DFT results

monoclinic KGdSiTe4 (P2_1); r2SCAN+rVV10; mean Bader charge (K) 0.82 e; mean Bader charge (Gd) 1.76 e; mean Bader charge (Si) 0.94 e; mean Bader charge (Te) -0.88 e
PtAu2Sn2Ge2 (C2/m); DFT-r2SCAN; mean Bader charge (Pt) -1.02 e; mean Bader charge (Au) -0.65 e; mean Bader charge (Sn) 0.81 e; mean Bader charge (Ge) 0.35 e
cubic Dy3Se4 (I-43d); DFT-r2SCAN; mean Bader charge (Dy) 1.79 e; mean Bader charge (Se) -1.34 e
MgCdTe2 (Pm); r2SCAN+rVV10; mean Bader charge (Mg) 1.61 e; mean Bader charge (Cd) 0.56 e; mean Bader charge (Te) -1.08 e
orthorhombic Ca2TaN3 (Cmc2_1); DFT-r2SCAN; mean Bader charge (Ca) 1.49 e; mean Bader charge (Ta) 2.42 e; mean Bader charge (N) -1.80 e
orthorhombic CaRu2Si2 (Fddd); DFT-r2SCAN; mean Bader charge (Ca) 1.48 e; mean Bader charge (Ru) -1.39 e; mean Bader charge (Si) 0.65 e
orthorhombic thallium selenate (P2_12_12_1); DFT-r2SCAN; mean Bader charge (Tl) 0.83 e; mean Bader charge (Se) 2.91 e; mean Bader charge (O) -1.14 e
K2La2USe6 (C2/m); r2SCAN+rVV10; mean Bader charge (K) 0.82 e; mean Bader charge (La) 1.85 e; mean Bader charge (U) 2.01 e; mean Bader charge (Se) -1.22 e
rhombohedral La3Rh8Sn (R3m); DFT-r2SCAN; mean Bader charge (La) 1.40 e; mean Bader charge (Rh) -0.57 e; mean Bader charge (Sn) 0.39 e
monoclinic HfAu6Zn5 (P2/m); DFT-r2SCAN; mean Bader charge (Hf) 1.86 e; mean Bader charge (Au) -0.79 e; mean Bader charge (Zn) 0.57 e
orthorhombic PaOCl2 (Pbam); DFT-r2SCAN; mean Bader charge (Pa) 2.63 e; mean Bader charge (O) -1.27 e; mean Bader charge (Cl) -0.68 e
rhombohedral Cs3Y3HfS8 (R-3m); r2SCAN+rVV10; mean Bader charge (Cs) 0.81 e; mean Bader charge (Y) 2.03 e; mean Bader charge (Hf) 2.29 e; mean Bader charge (S) -1.35 e